{"compound": "V9S8", "space_group": "P1, #1", "system": "absolute temperature 600 K", "method": "DFT (r2SCAN)", "median mean free path of heat carriers [nm]": 28, "v_median of heat-carrying phonons [km s⁻¹]": 3.3, "median lifetime of heat-carrying phonons [ps]": 7.7}
{"compound": "Ca5In2P6", "space_group": "Pbam", "system": "at 600 K", "method": "DFT (r2SCAN)", "median mean free path of heat carriers [nm]": 16, "v_median of heat-carrying phonons [km s⁻¹]": 2.9, "median lifetime of heat-carrying phonons [ps]": 4.6}
{"compound": "TiCrYO5", "space_group": "Pbam, #55", "system": "absolute temperature 600 K", "method": "r2SCAN+U", "median mean free path of heat carriers [nm]": 12, "v_median of heat-carrying phonons [km s⁻¹]": 3.8, "median lifetime of heat-carrying phonons [ps]": 2.3}
{"compound": "Y4CaS7", "space_group": "Cm, #8", "system": "absolute temperature 300 K", "method": "DFT (r2SCAN)", "median mean free path of heat carriers [nm]": 6.7, "v_median of heat-carrying phonons [km s⁻¹]": 2.5, "median lifetime of heat-carrying phonons [ps]": 2.5}
{"compound": "Ta2Li16ON8", "space_group": "R-3, #148", "system": "absolute temperature 300 K", "method": "DFT (r2SCAN)", "median mean free path of heat carriers [nm]": 29, "v_median of heat-carrying phonons [km s⁻¹]": 4.2, "median lifetime of heat-carrying phonons [ps]": 6.8}
{"compound": "tetragonal yttrium lithium fluoride", "system": "absolute temperature 300 K", "method": "DFT (r2SCAN)", "median mean free path of heat carriers [nm]": 30, "v_median of heat-carrying phonons [km s⁻¹]": 2.8, "median lifetime of heat-carrying phonons [ps]": 9.2}
{"compound": "thiospinel zinc thiochromite", "system": "absolute temperature 600 K", "method": "DFT (r2SCAN)", "median mean free path of heat carriers [nm]": 91, "v_median of heat-carrying phonons [km s⁻¹]": 3.3, "median lifetime of heat-carrying phonons [ps]": 21}
{"compound": "LaHBr2", "space_group": "P63/mmc, #194", "system": "absolute temperature 600 K", "method": "r2SCAN+rVV10", "median mean free path of heat carriers [nm]": 18, "v_median of heat-carrying phonons [km s⁻¹]": 2.2, "median lifetime of heat-carrying phonons [ps]": 7.6}
{"compound": "CrCu2S4", "space_group": "I-42m, #121", "system": "absolute temperature 600 K", "method": "r2SCAN+rVV10", "median mean free path of heat carriers [nm]": 18, "v_median of heat-carrying phonons [km s⁻¹]": 2.8, "median lifetime of heat-carrying phonons [ps]": 6.2}
{"compound": "manganese silicon nitride (MnSiN2)", "space_group": "Pna21, #33", "system": "absolute temperature 600 K", "method": "DFT (r2SCAN)", "median mean free path of heat carriers [nm]": 160, "v_median of heat-carrying phonons [km s⁻¹]": 4.3, "median lifetime of heat-carrying phonons [ps]": 31}
{"compound": "In4HgP4S", "space_group": "R3m, #160", "system": "absolute temperature 300 K", "method": "r2SCAN+rVV10", "median mean free path of heat carriers [nm]": 27, "v_median of heat-carrying phonons [km s⁻¹]": 1.8, "median lifetime of heat-carrying phonons [ps]": 16}
{"compound": "GeAsTe", "space_group": "Pnna, #52", "system": "absolute temperature 600 K", "method": "r2SCAN+rVV10", "median mean free path of heat carriers [nm]": 18, "v_median of heat-carrying phonons [km s⁻¹]": 1.5, "median lifetime of heat-carrying phonons [ps]": 12}